Relaxed structures from a DFT study of these cases:
- a 2-atom Ru cluster on α-cristobalite SiO2(101) with 4.9 NH2 per nm²
- a single Ru adatom on α-cristobalite SiO2(101) with 4.9 NH2 per nm²
- a 3-atom Ru cluster on α-cristobalite SiO2(101) with 4.9 NH2 per nm²
- a 4-atom Ru cluster on α-cristobalite SiO2(101) with 4.9 NH2 per nm²
- a 5-atom Ru cluster on α-cristobalite SiO2(101) with 4.9 NH2 per nm²
- a 6-atom Ru cluster on α-cristobalite SiO2(101) with 4.9 NH2 per nm²

They can include metastable forms and reference structures, such as a clean host or a free molecule. Learned potentials proposed many of the starting structures, and made any amorphous part.

A slab (H24N8O56Ru2Si32, net moment 2 μB), relaxed in r2SCAN+rVV10 with the first 40 atoms held:
122
Lattice="12.8567 0 0 -2.0524 12.6918 0 0 0 27.6" pbc="T T F"
H 7.08 2.814 2
H 3.353 5.987 2
H -0.375 9.16 2
H 8.755 12.333 2
H 1.73 0.184 2.474
H 10.859 3.357 2.474
H 7.132 6.53 2.474
H 3.405 9.703 2.474
O 5.86 1.102 3.332
O 2.133 4.275 3.332
O 11.262 7.448 3.332
O 7.535 10.621 3.332
Si 6.589 2.542 3.355
Si 2.862 5.715 3.355
Si -0.866 8.888 3.355
Si 8.264 12.061 3.355
Si 2.254 0.294 3.843
O 9.267 0.518 3.774
Si 11.383 3.467 3.843
O 5.539 3.691 3.774
Si 7.656 6.64 3.843
O 1.812 6.864 3.774
Si 3.929 9.813 3.843
O 10.941 10.037 3.774
O 0 2.816 3.898
O 9.129 5.989 3.898
O 5.402 9.162 3.898
O 1.675 12.335 3.898
Si 5.232 0.017 4.345
O 2.383 1.84 4.29
Si 1.505 3.19 4.345
O 11.512 5.013 4.29
Si 10.634 6.363 4.345
O 7.785 8.186 4.29
Si 6.907 9.536 4.345
O 4.058 11.359 4.29
O 7.806 2.578 4.414
O 4.078 5.75 4.414
O 0.351 8.923 4.414
O 9.48 12.096 4.414
Si 1.654 8.064 4.845
Si 9.104 1.72 4.852
O 10.409 2.675 4.866
Si 5.371 4.892 4.853
O 6.686 5.835 4.869
O 2.946 9.03 4.864
Si 10.776 11.237 4.852
O -0.774 12.19 4.866
O 5.314 0.643 5.838
O 1.562 3.82 5.826
O 10.655 7.016 5.841
O 6.885 10.224 5.78
O 5.137 4.301 6.342
O 1.484 7.436 6.321
O 10.571 10.66 6.349
O 8.913 1.189 6.371
O 9.33 5.285 7.24
Si 4.734 0.362 7.314
O 0.219 2.105 7.294
Si 0.98 3.53 7.293
Si 10.09 6.717 7.32
O 5.593 8.539 7.318
Si 6.403 9.937 7.29
O 1.94 11.621 7.291
O 3.663 1.513 7.679
O -0.067 4.699 7.669
O 5.378 11.136 7.675
Si 5.694 4.44 7.849
Si 2.124 7.586 7.8
Si -1.678 10.806 7.841
Si 9.492 1.352 7.872
O 7.187 3.802 7.926
O 3.61 7.011 7.937
O 9.036 7.829 7.851
O -0.191 10.194 7.891
O 10.96 0.71 7.996
O 7.795 10.108 8.099
O 2.136 9.152 8.231
O 9.587 2.909 8.337
Si 8.684 4.252 8.295
O 5.809 5.973 8.323
Si 1.326 10.544 8.326
O -1.603 12.35 8.313
O 5.901 0.374 8.449
Si 12.498 1.054 8.381
O 2.17 3.538 8.383
O 11.279 6.651 8.428
Si 5.104 7.548 8.561
Si 3.458 2.653 8.817
Si -0.203 5.86 8.791
O 1.104 6.805 8.806
Si 8.869 9.153 8.837
Si 5.203 12.246 8.818
O 8.501 0.582 8.898
O 4.768 3.6 8.875
O 10.278 9.958 8.882
Ru 7.158 7.061 9.648
H 3.577 9.111 9.622
N 8.621 5.137 9.791
N -0.115 1.727 9.933
N 4.334 8.51 9.942
N 1.557 11.16 9.905
H -0.241 2.728 10.049
H 1.441 12.161 10.048
H 9.482 5.585 10.082
N 3.212 1.925 10.339
N -0.326 5.178 10.355
N 8.283 8.657 10.359
N 5.135 11.45 10.374
Ru 6.224 9.211 10.455
H 2.237 1.776 10.577
H 8.202 4.681 10.592
H 4.181 11.184 10.617
H 12.359 1.235 10.728
H 3.973 7.897 10.668
H 1.126 10.662 10.671
H 11.645 5.071 10.818
H 0.399 5.398 11.019
H 6.412 6.753 10.995
H 3.727 2.283 11.128
H 5.488 12.033 11.126
H 8.862 8.607 11.189

A slab (H24N8O56Ru2Si32), relaxed in r2SCAN+rVV10 with the first 40 atoms held:
122
Lattice="12.8567 0 0 -2.0524 12.6918 0 0 0 27.6" pbc="T T F"
H 7.08 2.814 2
H 3.353 5.987 2
H -0.375 9.16 2
H 8.755 12.333 2
H 1.73 0.184 2.474
H 10.859 3.357 2.474
H 7.132 6.53 2.474
H 3.405 9.703 2.474
O 5.86 1.102 3.332
O 2.133 4.275 3.332
O 11.262 7.448 3.332
O 7.535 10.621 3.332
Si 6.589 2.542 3.355
Si 2.862 5.715 3.355
Si -0.866 8.888 3.355
Si 8.264 12.061 3.355
Si 2.254 0.294 3.843
O 9.267 0.518 3.774
Si 11.383 3.467 3.843
O 5.539 3.691 3.774
Si 7.656 6.64 3.843
O 1.812 6.864 3.774
Si 3.929 9.813 3.843
O 10.941 10.037 3.774
O 0 2.816 3.898
O 9.129 5.989 3.898
O 5.402 9.162 3.898
O 1.675 12.335 3.898
Si 5.232 0.017 4.345
O 2.383 1.84 4.29
Si 1.505 3.19 4.345
O 11.512 5.013 4.29
Si 10.634 6.363 4.345
O 7.785 8.186 4.29
Si 6.907 9.536 4.345
O 4.058 11.359 4.29
O 7.806 2.578 4.414
O 4.078 5.75 4.414
O 0.351 8.923 4.414
O 9.48 12.096 4.414
Si 9.1 1.718 4.849
Si 1.652 8.066 4.849
O 10.409 2.667 4.871
Si 5.374 4.901 4.857
O 6.697 5.826 4.864
O 2.947 9.028 4.861
Si 10.776 11.237 4.851
O -0.777 12.195 4.864
O 5.229 0.619 5.843
O 10.706 6.973 5.84
O 7.036 10.177 5.818
O 1.504 3.781 5.85
O 8.836 1.168 6.348
O 1.467 7.472 6.334
O 10.555 10.659 6.335
O 5.131 4.411 6.384
O 5.59 8.367 6.983
Si 6.285 9.814 7.201
Si 4.574 0.375 7.293
Si 0.897 3.519 7.317
O 9.39 5.209 7.259
Si 10.079 6.688 7.289
O 1.624 11.721 7.309
O 0.112 2.102 7.354
O 5.229 11.033 7.44
O 8.992 7.824 7.632
O 3.643 1.638 7.658
O -0.125 4.711 7.705
Si 2.023 7.697 7.843
Si 9.355 1.254 7.872
Si 5.651 4.578 7.905
Si 10.988 10.76 7.888
O 10.842 0.658 7.975
O 7.133 3.926 7.999
O 3.506 7.125 8.03
O -0.386 10.143 8.085
O 2.032 9.263 8.231
Si 8.674 4.229 8.326
O 5.769 0.277 8.388
Si 12.365 1.018 8.401
O 9.419 2.794 8.399
O 2.074 3.56 8.423
O 5.776 6.107 8.444
O 11.22 6.727 8.446
Si 5.031 7.665 8.41
O 7.377 9.906 8.437
Si 1.144 10.599 8.384
O -1.743 12.312 8.369
Si 5.036 12.073 8.652
O 8.363 0.377 8.818
Si 3.413 2.74 8.825
Si -0.279 5.9 8.793
O 0.989 6.895 8.808
Si 8.639 8.899 8.846
O 9.922 9.955 8.777
O 4.689 3.734 8.895
Ru 7.391 6.987 9.692
N 8.745 5.116 9.829
N 1.453 11.24 9.939
N 12.529 1.68 9.976
H 12.046 2.559 10.13
H 9.698 5.326 10.123
Ru 5.671 8.966 10.092
N 4.806 11.111 10.101
H 1.269 12.225 10.102
H 3.8 10.972 10.235
N 3.179 1.993 10.34
N -0.528 5.174 10.334
N 8.843 8.268 10.497
H 2.213 1.897 10.63
H 0.213 4.53 10.591
H 8.29 4.655 10.611
H 12.307 1.052 10.737
H 1.171 10.694 10.74
H 9.777 7.96 10.758
H 4.353 8.499 10.803
H 5.158 11.555 10.944
H 3.772 2.248 11.113
H -0.634 5.824 11.104
N 6.382 7.568 11.236
H 8.376 8.689 11.302
H 5.714 6.846 11.532

A slab (H24N8O56Ru3Si32, net moment 4 μB), relaxed in r2SCAN+rVV10 with the first 40 atoms held:
123
Lattice="12.8567 0 0 -2.0524 12.6918 0 0 0 27.6" pbc="T T F"
H 7.08 2.814 2
H 3.353 5.987 2
H -0.375 9.16 2
H 8.755 12.333 2
H 1.73 0.184 2.474
H 10.859 3.357 2.474
H 7.132 6.53 2.474
H 3.405 9.703 2.474
O 5.86 1.102 3.332
O 2.133 4.275 3.332
O 11.262 7.448 3.332
O 7.535 10.621 3.332
Si 6.589 2.542 3.355
Si 2.862 5.715 3.355
Si -0.866 8.888 3.355
Si 8.264 12.061 3.355
Si 2.254 0.294 3.843
O 9.267 0.518 3.774
Si 11.383 3.467 3.843
O 5.539 3.691 3.774
Si 7.656 6.64 3.843
O 1.812 6.864 3.774
Si 3.929 9.813 3.843
O 10.941 10.037 3.774
O 0 2.816 3.898
O 9.129 5.989 3.898
O 5.402 9.162 3.898
O 1.675 12.335 3.898
Si 5.232 0.017 4.345
O 2.383 1.84 4.29
Si 1.505 3.19 4.345
O 11.512 5.013 4.29
Si 10.634 6.363 4.345
O 7.785 8.186 4.29
Si 6.907 9.536 4.345
O 4.058 11.359 4.29
O 7.806 2.578 4.414
O 4.078 5.75 4.414
O 0.351 8.923 4.414
O 9.48 12.096 4.414
Si 5.38 4.896 4.846
Si 1.647 8.065 4.847
Si 9.102 1.724 4.859
O 10.421 2.658 4.866
O 6.677 5.855 4.862
O 2.953 9.02 4.867
Si 10.774 11.234 4.852
O -0.775 12.188 4.87
O 5.262 0.642 5.834
O 1.555 3.835 5.828
O 10.678 6.95 5.837
O 6.949 10.214 5.806
O 5.187 4.331 6.343
O 1.432 7.497 6.343
O 8.885 1.184 6.371
O 10.552 10.653 6.35
O 5.742 8.397 7.241
Si 4.732 0.325 7.318
O 0.4 2.035 7.308
Si 1.053 3.522 7.322
Si 6.41 9.862 7.275
O 1.918 11.59 7.309
Si 10.225 6.616 7.356
O 9.578 5.155 7.466
O 9.15 7.794 7.715
O 5.313 10.95 7.735
O 3.69 1.462 7.791
O 7.398 3.946 7.8
Si 5.893 4.457 7.796
O -0.049 4.608 7.793
O 3.59 7.023 7.785
Si 2.095 7.612 7.811
Si -1.689 10.745 7.841
O 10.995 0.67 7.864
Si 9.484 1.272 7.87
O -0.202 10.128 7.877
Si 12.509 0.997 8.293
O 11.551 6.831 8.282
Si 5.077 7.379 8.31
O 2.166 9.147 8.33
O 7.652 9.905 8.31
Si 1.303 10.512 8.347
O -1.587 12.29 8.332
O 5.958 0.346 8.369
O 2.296 3.608 8.361
O 5.882 5.986 8.361
O 9.57 2.754 8.497
Si 8.796 4.287 8.726
O 8.585 0.335 8.844
Si 3.576 2.716 8.806
O 4.939 3.589 8.806
Si 8.901 8.984 8.756
Si 5.179 12.147 8.824
Si -0.131 5.866 8.865
O 1.24 6.731 8.856
O 10.219 9.922 8.88
N 12.483 1.79 9.835
Ru 11.13 3.686 9.772
N 5.197 8.105 9.855
N 1.415 11.181 9.924
H 4.917 9.076 9.965
H 0.924 12.059 10.053
H 0.549 2.057 10.172
H 6.91 3.638 10.23
N 7.856 4 10.304
Ru 8.132 6.089 10.267
N 8.403 8.309 10.303
N 3.213 2.104 10.371
N -0.458 5.215 10.399
N 4.905 11.501 10.379
H 7.465 8.645 10.529
H 12.018 1.289 10.583
H 4.894 7.567 10.653
H 1.166 10.558 10.681
H 3.934 11.427 10.656
H 3.911 1.482 10.76
Ru 10.295 5.701 10.759
H 2.994 2.802 11.07
H 8.34 3.593 11.093
H 0.242 5.163 11.129
H 9.018 8.51 11.084
H 5.48 11.816 11.144
H 10.676 3.286 11.222

A slab (H24N8O56Ru3Si32), relaxed in r2SCAN+rVV10 with the first 40 atoms held:
123
Lattice="12.8567 0 0 -2.0524 12.6918 0 0 0 27.6" pbc="T T F"
H 7.08 2.814 2
H 3.353 5.987 2
H -0.375 9.16 2
H 8.755 12.333 2
H 1.73 0.184 2.474
H 10.859 3.357 2.474
H 7.132 6.53 2.474
H 3.405 9.703 2.474
O 5.86 1.102 3.332
O 2.133 4.275 3.332
O 11.262 7.448 3.332
O 7.535 10.621 3.332
Si 6.589 2.542 3.355
Si 2.862 5.715 3.355
Si -0.866 8.888 3.355
Si 8.264 12.061 3.355
Si 2.254 0.294 3.843
O 9.267 0.518 3.774
Si 11.383 3.467 3.843
O 5.539 3.691 3.774
Si 7.656 6.64 3.843
O 1.812 6.864 3.774
Si 3.929 9.813 3.843
O 10.941 10.037 3.774
O 0 2.816 3.898
O 9.129 5.989 3.898
O 5.402 9.162 3.898
O 1.675 12.335 3.898
Si 5.232 0.017 4.345
O 2.383 1.84 4.29
Si 1.505 3.19 4.345
O 11.512 5.013 4.29
Si 10.634 6.363 4.345
O 7.785 8.186 4.29
Si 6.907 9.536 4.345
O 4.058 11.359 4.29
O 7.806 2.578 4.414
O 4.078 5.75 4.414
O 0.351 8.923 4.414
O 9.48 12.096 4.414
Si 1.654 8.07 4.849
Si 10.769 11.239 4.841
Si 9.098 1.714 4.857
O 10.408 2.667 4.868
Si 5.376 4.899 4.859
O 6.696 5.828 4.865
O 2.95 9.028 4.863
O -0.774 12.185 4.868
O 5.318 0.608 5.849
O 7.029 10.212 5.784
O 1.517 3.765 5.858
O 10.659 6.97 5.851
O 10.491 10.652 6.314
O 8.845 1.162 6.357
O 5.142 4.401 6.384
O 1.466 7.519 6.354
O 5.732 8.369 7.093
Si 6.401 9.835 7.217
O 1.763 11.661 7.24
Si 4.717 0.321 7.314
O 0.171 2.035 7.346
Si 0.954 3.454 7.335
O 9.508 5.118 7.316
Si 10.129 6.621 7.33
O 5.27 10.962 7.484
O 3.754 1.557 7.685
O -0.06 4.636 7.771
Si 2.088 7.673 7.844
O 8.976 7.657 7.807
O -0.326 10.106 7.85
Si 11.028 10.716 7.826
O 10.875 0.613 7.934
Si 9.369 1.188 7.886
Si 5.699 4.542 7.896
O 3.589 7.15 7.933
O 7.187 3.904 7.95
O 2.066 9.246 8.321
O 7.639 10.005 8.262
Si 1.145 10.589 8.265
Si 12.391 0.96 8.385
O 2.149 3.464 8.42
Si 8.718 4.164 8.357
O 5.823 6.065 8.448
O 11.334 6.72 8.412
Si 5.112 7.619 8.447
O -1.712 12.246 8.368
O 5.844 0.167 8.467
O 9.436 2.718 8.452
O 8.411 0.295 8.837
Si 3.497 2.668 8.835
Si -0.2 5.865 8.813
O 1.095 6.833 8.814
Si 8.715 8.937 8.842
O 10.118 9.812 8.786
Si 5.109 11.924 8.768
O 4.757 3.682 8.893
Ru 7.417 7.014 9.687
N 8.736 5.048 9.863
N 1.188 11.254 9.874
N 12.54 1.623 9.961
H 1.26 12.268 9.982
H 12.045 2.497 10.102
H 9.679 5.239 10.197
N 5.053 10.892 10.159
N 3.247 1.911 10.343
Ru 3.142 10.228 10.319
N -0.489 5.198 10.372
Ru 5.352 8.807 10.354
N 8.788 8.352 10.52
H 0.482 10.926 10.524
H 8.239 4.59 10.62
H 12.305 0.998 10.721
H 2.296 1.911 10.688
H 0.211 4.519 10.653
H 9.697 8.068 10.88
H 3.681 8.741 10.863
H 5.365 11.338 11.019
H 3.914 2.029 11.089
H -0.563 5.873 11.122
N 6.229 7.372 11.127
H 8.29 8.896 11.222
H 3.271 10.906 11.728
H 6.396 7.23 12.126

A slab (H24N8O56Ru3Si32), relaxed in r2SCAN+rVV10 with the first 40 atoms held:
123
Lattice="12.8567 0 0 -2.0524 12.6918 0 0 0 27.6" pbc="T T F"
H 7.08 2.814 2
H 3.353 5.987 2
H -0.375 9.16 2
H 8.755 12.333 2
H 1.73 0.184 2.474
H 10.859 3.357 2.474
H 7.132 6.53 2.474
H 3.405 9.703 2.474
O 5.86 1.102 3.332
O 2.133 4.275 3.332
O 11.262 7.448 3.332
O 7.535 10.621 3.332
Si 6.589 2.542 3.355
Si 2.862 5.715 3.355
Si -0.866 8.888 3.355
Si 8.264 12.061 3.355
Si 2.254 0.294 3.843
O 9.267 0.518 3.774
Si 11.383 3.467 3.843
O 5.539 3.691 3.774
Si 7.656 6.64 3.843
O 1.812 6.864 3.774
Si 3.929 9.813 3.843
O 10.941 10.037 3.774
O 0 2.816 3.898
O 9.129 5.989 3.898
O 5.402 9.162 3.898
O 1.675 12.335 3.898
Si 5.232 0.017 4.345
O 2.383 1.84 4.29
Si 1.505 3.19 4.345
O 11.512 5.013 4.29
Si 10.634 6.363 4.345
O 7.785 8.186 4.29
Si 6.907 9.536 4.345
O 4.058 11.359 4.29
O 7.806 2.578 4.414
O 4.078 5.75 4.414
O 0.351 8.923 4.414
O 9.48 12.096 4.414
Si 9.107 1.722 4.837
Si 5.371 4.89 4.836
Si 1.647 8.068 4.844
O 10.405 2.682 4.865
O 6.679 5.84 4.873
O 2.954 9.017 4.867
Si 10.78 11.235 4.858
O -0.776 12.196 4.857
O 5.318 0.634 5.84
O 1.595 3.868 5.804
O 6.926 10.154 5.819
O 10.582 6.973 5.855
O 8.934 1.143 6.334
O 5.141 4.243 6.302
O 1.421 7.497 6.338
O 10.624 10.656 6.35
Si 4.778 0.373 7.335
O 0.257 2.203 7.274
Si 1.057 3.597 7.291
Si 10.154 6.895 7.419
Si 6.494 9.97 7.359
O 1.982 11.636 7.363
O 5.704 8.557 7.512
O 9.379 5.466 7.632
O 3.735 1.547 7.708
O 0.034 4.758 7.719
O 3.606 7.023 7.722
O 5.415 11.157 7.669
Si 9.606 1.346 7.786
O 7.296 3.798 7.777
Si 5.799 4.412 7.756
Si 2.115 7.637 7.789
Si -1.627 10.882 7.84
O 11.067 0.685 7.871
O 9.266 8.117 7.932
O -0.16 10.179 7.932
O -1.385 12.465 8.135
O 9.743 2.921 8.17
O 5.937 5.965 8.151
Si 12.59 1.071 8.297
O 2.28 3.603 8.349
O 11.503 6.88 8.33
Si 5.087 7.324 8.323
O 2.213 9.169 8.296
O 7.794 10.178 8.265
O 5.983 0.435 8.431
Si 8.752 4.185 8.357
Si 1.353 10.547 8.384
O 8.6 0.646 8.848
Si 3.552 2.713 8.816
Si -0.14 5.939 8.802
Si 5.294 12.316 8.773
O 4.893 3.641 8.86
O 1.238 6.801 8.866
O 10.241 10.34 8.955
Si 9.028 9.214 9.225
N -0.106 1.681 9.893
N 1.55 11.173 9.961
H 12.328 2.587 10.065
N 8.533 4.453 10.091
N 4.918 7.521 10.059
H 1.401 12.169 10.092
N -0.546 5.283 10.331
H 11.003 8.136 10.252
N 3.278 2.055 10.359
H 7.622 4.141 10.415
H 4.454 8.366 10.374
Ru 7.098 10.03 10.381
N 5.342 11.579 10.358
Ru 8.859 6.591 10.522
H 4.467 6.733 10.516
Ru 7.022 7.833 10.549
N 10.033 8.307 10.518
H 12.495 1.045 10.638
H 2.304 1.913 10.603
H 4.501 11.054 10.586
H 9.223 3.965 10.655
H 1.13 10.668 10.728
H 0.202 4.915 10.902
H 11.68 5.827 10.908
H 3.822 2.357 11.15
H 5.496 12.239 11.114
H 10.01 8.849 11.375

A slab (H24N8O56Ru3Si32), relaxed in PBEsol with the first 40 atoms held:
123
Lattice="12.8567 0 0 -2.0524 12.6918 0 0 0 27.6" pbc="T T F"
H 7.08 2.814 2
H 3.353 5.987 2
H -0.375 9.16 2
H 8.755 12.333 2
H 1.73 0.184 2.474
H 10.859 3.357 2.474
H 7.132 6.53 2.474
H 3.405 9.703 2.474
O 5.86 1.102 3.332
O 2.133 4.275 3.332
O 11.262 7.448 3.332
O 7.535 10.621 3.332
Si 6.589 2.542 3.355
Si 2.862 5.715 3.355
Si -0.866 8.888 3.355
Si 8.264 12.061 3.355
Si 2.254 0.294 3.843
O 9.267 0.518 3.774
Si 11.383 3.467 3.843
O 5.539 3.691 3.774
Si 7.656 6.64 3.843
O 1.812 6.864 3.774
Si 3.929 9.813 3.843
O 10.941 10.037 3.774
O 0 2.816 3.898
O 9.129 5.989 3.898
O 5.402 9.162 3.898
O 1.675 12.335 3.898
Si 5.232 0.017 4.345
O 2.383 1.84 4.29
Si 1.505 3.19 4.345
O 11.512 5.013 4.29
Si 10.634 6.363 4.345
O 7.785 8.186 4.29
Si 6.907 9.536 4.345
O 4.058 11.359 4.29
O 7.806 2.578 4.414
O 4.078 5.75 4.414
O 0.351 8.923 4.414
O 9.48 12.096 4.414
Si 5.373 4.887 4.849
Si 9.112 1.723 4.851
O 10.413 2.684 4.882
O 6.684 5.84 4.889
Si 1.65 8.068 4.858
O 2.962 9.017 4.884
Si 10.783 11.235 4.873
O -0.769 12.198 4.873
O 1.594 3.861 5.815
O 6.92 10.132 5.84
O 5.322 0.627 5.85
O 10.592 6.966 5.866
O 5.123 4.241 6.321
O 8.944 1.163 6.365
O 1.418 7.519 6.37
O 10.624 10.68 6.382
Si 4.746 0.387 7.342
O 0.201 2.232 7.309
Si 1.026 3.619 7.303
Si 10.111 6.905 7.425
Si 6.448 9.99 7.381
O 1.926 11.658 7.378
O 9.288 5.493 7.601
O 5.644 8.578 7.554
O 5.371 11.203 7.632
O 3.711 1.589 7.672
O 0.015 4.814 7.69
Si 9.574 1.391 7.842
Si 5.751 4.416 7.798
O 3.564 7.034 7.826
Si 2.077 7.674 7.845
O 7.244 3.783 7.854
O 9.263 8.191 7.87
Si -1.662 10.915 7.894
O 11.03 0.72 8
O -0.195 10.203 8.03
O 9.71 2.97 8.234
O 5.909 5.976 8.184
O -1.417 12.501 8.206
O 7.746 10.237 8.308
Si 12.567 1.12 8.381
O 2.235 3.626 8.386
Si 8.701 4.233 8.403
O 11.424 6.855 8.397
Si 5.061 7.338 8.396
O 2.189 9.206 8.364
O 5.93 0.451 8.474
Si 1.328 10.592 8.453
Si 3.504 2.709 8.832
Si -0.174 5.943 8.835
Si 5.256 12.331 8.779
O 8.542 0.69 8.89
O 4.834 3.662 8.917
O 1.178 6.848 8.924
O 10.19 10.367 9.006
Si 9.015 9.185 9.238
N -0.061 1.76 9.963
N 1.583 11.252 10.013
H -0.389 2.723 10.113
N 8.51 4.527 10.146
H 1.429 12.264 10.123
N 4.944 7.479 10.155
N 3.186 1.965 10.337
H 10.986 8.079 10.262
Ru 7.04 10.051 10.311
N -0.52 5.249 10.37
N 5.329 11.542 10.352
H 2.176 1.855 10.514
H 7.579 4.252 10.478
Ru 7.035 7.881 10.482
H 4.453 8.293 10.537
N 10.017 8.292 10.539
H 4.566 6.637 10.603
Ru 8.82 6.619 10.568
H 4.468 11.02 10.566
H 12.484 1.167 10.734
H 9.187 4.006 10.716
H 1.188 10.759 10.812
H 11.52 5.639 10.855
H 0.251 5.146 11.028
H 5.481 12.199 11.125
H 3.681 2.271 11.171
H 10.016 8.85 11.399

A slab (H24N8O56Ru3Si32, net moment 2 μB), relaxed in rev-vdW-DF2 with the first 40 atoms held:
123
Lattice="12.8567 0 0 -2.0524 12.6918 0 0 0 27.6" pbc="T T F"
H 7.08 2.814 2
H 3.353 5.987 2
H -0.375 9.16 2
H 8.755 12.333 2
H 1.73 0.184 2.474
H 10.859 3.357 2.474
H 7.132 6.53 2.474
H 3.405 9.703 2.474
O 5.86 1.102 3.332
O 2.133 4.275 3.332
O 11.262 7.448 3.332
O 7.535 10.621 3.332
Si 6.589 2.542 3.355
Si 2.862 5.715 3.355
Si -0.866 8.888 3.355
Si 8.264 12.061 3.355
Si 2.254 0.294 3.843
O 9.267 0.518 3.774
Si 11.383 3.467 3.843
O 5.539 3.691 3.774
Si 7.656 6.64 3.843
O 1.812 6.864 3.774
Si 3.929 9.813 3.843
O 10.941 10.037 3.774
O 0 2.816 3.898
O 9.129 5.989 3.898
O 5.402 9.162 3.898
O 1.675 12.335 3.898
Si 5.232 0.017 4.345
O 2.383 1.84 4.29
Si 1.505 3.19 4.345
O 11.512 5.013 4.29
Si 10.634 6.363 4.345
O 7.785 8.186 4.29
Si 6.907 9.536 4.345
O 4.058 11.359 4.29
O 7.806 2.578 4.414
O 4.078 5.75 4.414
O 0.351 8.923 4.414
O 9.48 12.096 4.414
Si 9.11 1.718 4.857
O 10.414 2.685 4.891
Si 5.371 4.886 4.85
O 6.685 5.841 4.899
Si 1.649 8.065 4.86
O 2.963 9.018 4.895
Si 10.777 11.229 4.882
O -0.768 12.193 4.886
O 1.608 3.857 5.821
O 6.912 10.186 5.815
O 5.326 0.646 5.851
O 10.595 6.975 5.874
O 5.112 4.233 6.319
O 8.938 1.133 6.361
O 1.422 7.479 6.361
O 10.595 10.639 6.384
O 0.298 2.145 7.31
Si 1.063 3.57 7.313
Si 6.4 10.072 7.345
Si 4.778 0.397 7.358
Si 10.168 6.841 7.448
O 1.997 11.642 7.389
O 9.376 5.408 7.59
O 5.731 8.582 7.551
O 5.179 11.167 7.577
O 3.718 1.58 7.71
O 0.007 4.726 7.715
O 3.638 6.983 7.736
Si 9.6 1.31 7.836
O 7.293 3.744 7.765
Si 5.807 4.402 7.767
Si 2.141 7.612 7.81
O 11.073 0.652 7.931
O -0.102 10.126 7.855
Si -1.587 10.817 7.863
O 9.304 8.084 8.011
O 6.009 5.968 8.143
O -1.385 12.4 8.222
O 9.745 2.887 8.266
Si 5.125 7.316 8.325
O 2.271 9.147 8.334
O 7.585 10.523 8.313
Si 12.604 1.034 8.363
O 2.271 3.63 8.403
Si 8.739 4.161 8.384
O 11.505 6.821 8.399
Si 1.383 10.524 8.396
O 5.946 0.487 8.511
Si -0.109 5.887 8.844
Si 5.24 12.278 8.763
O 8.562 0.603 8.872
Si 3.551 2.726 8.858
O 4.896 3.672 8.912
O 1.273 6.761 8.9
O 10.409 10.175 9.054
Si 9.3 8.993 9.45
N -0.075 1.664 9.959
N 1.515 11.128 9.998
H -0.421 2.616 10.116
N 8.45 4.428 10.13
N 4.978 7.476 10.091
H 1.349 12.128 10.143
Ru 7.317 9.883 10.213
N 5.37 11.417 10.296
N 3.276 2.044 10.399
H 7.479 4.209 10.383
N -0.418 5.225 10.402
H 4.471 8.306 10.418
H 4.518 6.657 10.507
H 4.529 10.882 10.534
H 11.18 7.848 10.553
H 12.465 1.057 10.716
H 2.295 1.91 10.656
H 9.034 3.81 10.709
Ru 8.877 6.467 10.719
Ru 7.078 7.737 10.667
H 1.078 10.595 10.748
N 10.207 8.102 10.764
H 11.616 5.548 10.914
H 0.365 5.091 11.039
H 5.573 12.028 11.093
H 3.86 2.288 11.193
H 10.181 8.647 11.632
